Calculated properties

According to r²SCAN, BiAl(BO3)2 (C2) (element: B) has a mean screening shift of the B 1s core level of 3.03 eV.